* monoclinic intermetallic TiIrAu (C2/m), (100)-oriented surface, 4.4 Å film: HSE06 computed VBM–CBM gap 0.00 eV